Computed values

We ran r²SCAN on Rh2AgSn [Fm-3m] and found that its unscreened Drude ħω_p is 5.07 eV, its lowest volume plasmon energy E<sub>p</sub> is 15.91 eV, its plasmonic quality factor −ε<sub>1</sub>/ε<sub>2</sub> at 633 nm is 0.30, its opaque-surface solar absorptance α<sub>sol</sub> is 43 %, its luminous transmittance of a 10 nm thick film is 30 % and its mean imaginary part of the interband dielectric function from 800 to 2500 nm is 25.
When La21Mn8Si7C12 [Fm-3m] is calculated with r²SCAN, the V/N is 22.1 Å³ per atom.
We ran r²SCAN on Al2Cr4Se9 [P-3c1] and found that its calculated minimum vertical gap between the valence and conduction bands is 0.85 eV.
We ran r²SCAN on YPt<sub>2</sub>AlSi (yttrium platinum aluminum silicide) [P4/nmm, no. 129] and found that its occupation n_4d per Y atom is 2.0, its Y 4d-band center vs. E<sub>F</sub> (occupied states) is -2.77 eV, its occupation n_5d per Pt atom is 9.0, its Pt 5d-band center vs. E<sub>F</sub> (occupied states) is -4.24 eV, its occupation n_3p per Al atom is 2.3 and its Al 3p-band center vs. E<sub>F</sub> (occupied states) is -3.47 eV.